DFT results

Task: estimate the r2SCAN+rVV10 result for vanadium on the Ge site in Co7Ti4Ge6 in #229 (1 out of 12).
Answer: near-Fermi-level density of states (DOS, window half-width ≈ 0.4 eV) 0.623 states/eV per atom

Q: What does PBEsol give for Zn6IrCaBa in #156?
A: The near-Fermi-level density of states (DOS, window half-width ≈ 0.4 eV) is 0.471 states/eV per atom.

Q: What does SOGGA11 give for the point defect Hf_Zr (next to 12 Co and 4 Zr) in InCo8Zr3 in #156 (doped with 11.1% hafnium)?
A: The near-Fermi-level density of states (DOS, window half-width ≈ 0.4 eV) is 1.327 states/eV per atom, the spin polarization near the Fermi level is -16.18 %, the total spin magnetic moment of the cell is 10.29 μB and the maximum spin magnetic moment on a single atom is 0.550 μB.

Task: estimate the r²SCAN result for a neutral Mn vacancy in YMn2B2 in I4/mmm (25-atom cell).
Answer: near-Fermi-level density of states (DOS, window half-width ≈ 0.4 eV) 0.456 states/eV per atom, spin polarization near the Fermi level -11.17 %, total spin magnetic moment of the cell 16.97 μB and maximum spin magnetic moment on a single atom 2.439 μB

Q: What does PBEsol give for GaInMg5Ca in #15?
A: The near-Fermi-level density of states (DOS, window half-width ≈ 0.4 eV) is 0.350 states/eV per atom.

Q: What does r²SCAN give for CuGeAsSe in #160?
A: The near-Fermi-level density of states (DOS, window half-width ≈ 0.4 eV) is 0.159 states/eV per atom.

Q: What does PBEsol give for CaPdNi2 in R-3m?
A: The near-Fermi-level density of states (DOS, window half-width ≈ 0.4 eV) is 0.968 states/eV per atom, the spin polarization near the Fermi level is -25.86 % and the maximum spin magnetic moment on a single atom is 0.356 μB.

Task: estimate the HSE06 result for the point defect V_Zr (q = 0) (6-fold site) in Mo2Zr2C3 in #160 (28-site supercell).
Answer: near-Fermi-level density of states (DOS, window half-width ≈ 0.4 eV) 0.384 states/eV per atom

Q: What does r²SCAN give for the point defect Au_In (q = 0) in InCu4Au in #216 (24-site supercell)?
A: The near-Fermi-level density of states (DOS, window half-width ≈ 0.4 eV) is 0.320 states/eV per atom.

Task: estimate the OFR2 result for Mo13Nb3 in #221 (remark: doubtful).
Answer: near-Fermi-level density of states (DOS, window half-width ≈ 0.4 eV) 0.493 states/eV per atom

Task: estimate the SG4 result for the point defect Cl_Se (site 2 of 2) in Sc4Se3S in #65 (1 out of 12).
Answer: near-Fermi-level density of states (DOS, window half-width ≈ 0.4 eV) 0.534 states/eV per atom

Q: What does PBEsol give for the point defect Ti_Cr in CrHf2Si2 in #127 (1 out of 6)?
A: The near-Fermi-level density of states (DOS, window half-width ≈ 0.4 eV) is 0.548 states/eV per atom.

Q: What does PBEsol give for a neutral Li interstitial in MnO2 in Pnnm (24-atom cell)?
A: The near-Fermi-level density of states (DOS, window half-width ≈ 0.4 eV) is 0.234 states/eV per atom, the total spin magnetic moment of the cell is 0.044 μB and the maximum spin magnetic moment on a single atom is 2.277 μB.

Task: estimate the r²SCAN result for the point defect V_As (q = 0) in AlZr4As in #124 (24-site supercell).
Answer: near-Fermi-level density of states (DOS, window half-width ≈ 0.4 eV) 0.765 states/eV per atom

Task: estimate the HSE06 result for the point defect Bi_Cu in Cr2CuTe4 in #141 (1 out of 4).
Answer: near-Fermi-level density of states (DOS, window half-width ≈ 0.4 eV) 0.229 states/eV per atom, spin polarization near the Fermi level 19.89 %, total spin magnetic moment of the cell 22.84 μB and maximum spin magnetic moment on a single atom 3.408 μB

Q: What does optPBE-vdW give for the point defect V_Cu (q = 0) (site 2 of 3) in Cu5S4 in #121 (36-site supercell)?
A: The near-Fermi-level density of states (DOS, window half-width ≈ 0.4 eV) is 0.682 states/eV per atom.

Q: What does N12 give for Sn8AgAu6 in #148?
A: The near-Fermi-level density of states (DOS, window half-width ≈ 0.4 eV) is 0.406 states/eV per atom.

Task: estimate the r²SCAN result for Al3Ru5Ti2 in #2.
Answer: near-Fermi-level density of states (DOS, window half-width ≈ 0.4 eV) 0.571 states/eV per atom

Q: What does r²SCAN give for the point defect La_Ba in C14 Laves phase Mg2Ba (1 out of 12)?
A: The near-Fermi-level density of states (DOS, window half-width ≈ 0.4 eV) is 0.789 states/eV per atom.

Task: estimate the LDA result for Cu5Si in Cm.
Answer: near-Fermi-level density of states (DOS, window half-width ≈ 0.4 eV) 0.296 states/eV per atom

Q: What does r²SCAN give for Ag substituting for Ir in Y2IrPd3Ga4 in P-4m2 (1 in 4)?
A: The near-Fermi-level density of states (DOS, window half-width ≈ 0.4 eV) is 0.521 states/eV per atom.

Q: What does r2SCAN-L give for the point defect Pb_Sc in AlB2-type ScB2 in #191 (doped with 4.17% lead)?
A: The near-Fermi-level density of states (DOS, window half-width ≈ 0.4 eV) is 0.284 states/eV per atom.

Q: What does PBEsol give for N substituting for C in Hf2CSb in R-3m (1 in 7)?
A: The near-Fermi-level density of states (DOS, window half-width ≈ 0.4 eV) is 0.565 states/eV per atom.

Task: estimate the optB88-vdW result for ZnNi3Ta2 in #194.
Answer: near-Fermi-level density of states (DOS, window half-width ≈ 0.4 eV) 1.079 states/eV per atom

Task: estimate the optB88-vdW result for Pd4Rh in #166.
Answer: near-Fermi-level density of states (DOS, window half-width ≈ 0.4 eV) 1.671 states/eV per atom

Task: estimate the BLYP result for fluorite-type NiSi2.
Answer: near-Fermi-level density of states (DOS, window half-width ≈ 0.4 eV) 0.281 states/eV per atom

Task: estimate the PBEsol result for the point defect Ti_Y (16-fold site) in Al7Zn2Y3 in #12 (1 out of 9).
Answer: near-Fermi-level density of states (DOS, window half-width ≈ 0.4 eV) 0.408 states/eV per atom

Q: What does vdW-DF2 give for the point defect V_Zn (q = 0) (site 1 of 3) in Zn5NbZr4 in #123 (40-site supercell)?
A: The near-Fermi-level density of states (DOS, window half-width ≈ 0.4 eV) is 0.751 states/eV per atom.

Q: What does HSE06 give for the point defect V_Zr (q = 0) in Al4Cr2Zr in #139 (28-site supercell) (remark: doubtful: the cells may differ in a second way, such as a distortion that only some of them made, so their differences needn't come from the stated change)?
A: The near-Fermi-level density of states (DOS, window half-width ≈ 0.4 eV) is 0.430 states/eV per atom.

Task: estimate the r2SCAN+SOC result for SnPdZr in #194.
Answer: near-Fermi-level density of states (DOS, window half-width ≈ 0.4 eV) 0.615 states/eV per atom

Q: What does LDA give for N substituting for C (site 1 of 3) in Ge2Si3C3 in Pm (1 in 12)?
A: The near-Fermi-level density of states (DOS, window half-width ≈ 0.4 eV) is 0.165 states/eV per atom.

Task: estimate the HSE12s result for the point defect In_Zn (site 1 of 2) in Zn4LaMg8 in #139 (1 out of 16) (remark: doubtful).
Answer: near-Fermi-level density of states (DOS, window half-width ≈ 0.4 eV) 0.275 states/eV per atom